First-principles data

Compound	Space group	Case	Method	Remark	Result
Mg2CuInS4	#121	-	HISS	-	computed largest gap near EF 2.958 eV; computed E_LUMO − E_HOMO 2.958 eV
V5RuFe4	#123	(101) facet, film thickness 8.5 Å	PBEsol	doubtful	specific surface energy 3.12 J m⁻²
Cr	#229	Ga_Cr defect, 1/32 substitution	MVS	-	density of states N(E) averaged over approximately EF ± 0.4 eV 0.679 states/eV per atom
Ta4N5	#87	Ca_Ta defect, Ca doping level: 25%	LDA	-	density of states N(E) averaged over approximately EF ± 0.4 eV 0.235 states/eV per atom
MgSc4Ir2Cu	#166	-	HISS	-	density of states N(E) averaged over approximately EF ± 0.4 eV 0.503 states/eV per atom
Al5As3Sb2	#8	Te_Sb defect (site 1 of 2), 1/6 substitution	vdW-DF-C09	doubtful: it includes the strain energy of another functional's geometry	substitutional energy 0.46 eV
orthorhombic perovskite ScAlO3	-	P_Al defect, 1/8 substitution	HSE06	-	substitutional energy 7.26 eV
In9SnBi2	#123	neutral In_Bi defect, 24-atom supercell	PBEsol	-	density of states N(E) averaged over approximately EF ± 0.4 eV 0.491 states/eV per atom